Computed values

According to DD-PBE0 on HSE06 geometries, the germanium-silicon pair (Ge(Si)–Si(i)) in diamond cubic elemental silicon [Fd-3m] (charge -1, spin 1/2, about Cs symmetry, nucleus: Si with 3 Si at 2.29 to 2.47 Å and 1 Ge at 2.50 Å, part of the defect, 2.5 Å from the atom with the most spin) (remark: probably depends on the cell's size; sensitive to the k-mesh) has a local spin population from Voronoi analysis of 0.107 electrons.
At the PBEsol on HSE06 geometries level, Si on C's site in 4H-SiC [P63mc] (4H polytype, charge +1, spin 1/2, on the quasi-cubic site of C, about C1 symmetry, nucleus: Si with 4 Si at 2.16 to 2.22 Å, part of the defect and with the most spin) shows a local spin population from Voronoi analysis of 0.196 electrons.
At the r²SCAN on HSE06 geometries level, a copper atom occupying a silicon lattice site (Cu(Si)) in Si2N2O (disilicon dinitride oxide) [Cmc21] (charge -2, spin 1/2, about C1 symmetry, nucleus: Si with 1 O at 1.63 Å and 3 N at 1.65 to 1.74 Å, 2.98 Å from the atom with the most spin) shows a local spin population from Voronoi analysis of 0.003 electrons.
According to PBEsol on HSE06 geometries, a selenium atom occupying an oxygen lattice site (Se(O)) in alpha-quartz silicon dioxide [P3221] (charge -1, spin 1/2, about C1 symmetry, nucleus: Se with 2 Si at 2.15 to 2.43 Å, part of the defect, 2.43 Å from the atom with the most spin) (remark: this charge is never the stable one) has a local spin population from Voronoi analysis of 0.213 electrons.